Compound, Space group, System, Theory, Remark, Result
Pt4GaSn, "P4/mmm, tetragonal", "(1 0 1) facet, 13.7 Å thick", r2SCAN+SOC, doubtful: it includes the strain energy of another functional's geometry, surface energy γ 1.23 J m-2
TaMo7N8, "Cm, monoclinic", "v_{Mo}× defect (site 1 of 5), pure-element reservoirs, 32-atom supercell", DFT-r2SCAN, doubtful: it includes the strain energy of another functional's geometry, ΔE_f 0.75 eV
MoCrAs3P, "Cm, monoclinic", -, DFT-HSE06, -, E_f -0.14 eV atom⁻¹
SrLiAgAlSe4, C2, -, TASK, -, density of states N(E) averaged over approximately E_F ± 0.4 eV 0.321 states/eV per atom
Sr2SnS3, "C2/c, monoclinic", "(0 0 1) facet, 4.0 Å thick", optB88-vdW, -, calculated direct band gap 1.007 eV
Zr2CuS4, I41/amd, "Cd substituting for Cu, 1 in 4", DFT-r2SCAN, -, cell parameter a 7.433 angstrom; unit-cell parameter c 10.48 angstrom; average distance from the impurity site to the 4 nearest atoms 2.466 angstrom; relative change in volume per atom 2.812 %
Ga2Al2NP3, "Cm, monoclinic", "(0 1 0) facet, 9.1 Å thick", DFT (LDA), -, electron affinity (EA) 4.49 eV
LaY5As6, "C2/m, monoclinic", "(0 1 0) facet, 18.5 Å thick", DFT-PBEsol, -, surface energy γ 1.48 J m-2
Ta2W3Mo2, "C2/m, monoclinic", "v_{Ta}× defect, pure-element reservoirs, 28-atom supercell", SevenNet-l3i5 (machine-learned potential), -, ΔE_f 3.08 eV
PdPb2, "I4/mcm, tetragonal", "(1 0 0) facet, 10.3 Å thick", rev-vdW-DF2, doubtful: it includes the strain energy of another functional's geometry, surface energy γ 0.63 J m-2
MnCoGe, P63/mmc, "Mo substituting for Co, 1 in 12", DFT-r2SCAN, doubtful, density of states N(E) averaged over approximately E_F ± 0.4 eV 0.474 states/eV per atom; spin polarisation of the electronic states near the Fermi level -11.55 %; total magnetization of the cell 50.52 μB; largest single-site spin moment (m_max) 3.678 μB
Ca2ZnSn, "P4/mmm, tetragonal", -, vdW-DF2, -, density of states N(E) averaged over approximately E_F ± 0.4 eV 0.440 states/eV per atom
Li2TlCl3, "Immm, orthorhombic", "(0 1 0) facet, 7.7 Å thick", vdW-DF-C09, -, electron affinity (EA) 2.81 eV
Hf2PtAu, -, "(001)-oriented slab, ≈13-Å-thick layer, indices in the ordered crystal's lattice basis", optB88-vdW, -, work function 3.00 eV
Sn2Si2CGe3, Cmm2, "neutral C vacancy (next to 4 Sn), 32-atom cell, from the pure elements", optPBE-vdW, doubtful: it includes the strain energy of another functional's geometry, ΔE_f -1.28 eV
Sc4Ag2ZnGa, "R-3m, rhombohedral", -, DFT-HSE06, -, density of states N(E) averaged over approximately E_F ± 0.4 eV 0.528 states/eV per atom
Y2Mg3SiGe, "P-1, triclinic", -, r2SCAN+D3(BJ)-ATM, doubtful: it includes the strain energy of another functional's geometry, enthalpy of mixing ΔH_mix from the C2/m end members Y2Mg3Si2 and Y2Mg3Ge2 2.578 meV/atom
Mg4La2PtAg, "Amm2, orthorhombic", -, DFT-PBEsol, -, K_0 57 GPa
In2GaAl4P7, "Imm2, orthorhombic", "Tl_{In} defect, site fraction 1/4", HISS, -, calculated largest spacing between adjacent energy levels near the Fermi level 2.218 eV; calculated highest occupied to lowest unoccupied eigenvalue gap 2.218 eV
Ni6SiS2, "I4mm, tetragonal", "(1 0 0) facet, 6.9 Å thick", DFT-r2SCAN, -, surface energy γ 1.28 J m-2
La2Rh4Ge3Si, P-4m2, -, DFT-HSE06, -, density of states N(E) averaged over approximately E_F ± 0.4 eV 0.456 states/eV per atom
SrLa2S2F4, "I4/mmm, tetragonal", -, DFT-HSE06, -, calculated largest spacing between adjacent energy levels near the Fermi level 2.715 eV; calculated highest occupied to lowest unoccupied eigenvalue gap 2.715 eV
Ti2C, "Fd-3m, cubic", "Y_{Ti} defect, site fraction 1/32", DFT-PBEsol, -, density of states N(E) averaged over approximately E_F ± 0.4 eV 0.543 states/eV per atom
GeO2, -, "(001)-oriented slab, around 10 angstroms thick, outermost oxygen swapped out for tellurium", DFT-HSE06, doubtful, work function 5.60 eV
ordered Cd0.2Hg0.8Se0.2S0.6Te0.2, "C222, orthorhombic", -, Stillinger-Weber (force field), -, isotropic aggregate V_S 1.702 km/s; Debye temperature derived from elastic moduli 189.1 K
Mg6In2Ga, "P-62m, hexagonal", -, DFT-PBEsol, -, density of states N(E) averaged over approximately E_F ± 0.2 eV 0.362 states/eV per atom
Nb7C3N4, "P-6m2, hexagonal", -, MS2, -, density of states N(E) averaged over approximately E_F ± 0.4 eV 0.453 states/eV per atom
L12 Co3Pd, -, "(1 1 1) facet, 4.1 Å thick", DFT-PBEsol, -, surface energy γ 2.07 J m-2
KMnSbI6, "P312, trigonal", -, DFT-PBEsol, -, largest single-site spin moment (m_max) 4.456 μB
Ca4Pd2N, "I4/mmm, tetragonal", "(1 0 0) facet, 9.3 Å thick", DFT-r2SCAN, "doubtful: the k-mesh, or the interpolation on it, may be too coarse", density of states N(E) averaged over approximately E_F ± 0.2 eV 0.353 states/eV per atom
Hf3SiN, "Cmcm, orthorhombic", "(1 1 0) facet, 9.6 Å thick", DFT-r2SCAN, -, calculated E_g 0.00 eV
TaRuRhGa, I-4m2, "(100) surface, 8.2 Å film", AM05, -, calculated E_g 0.00 eV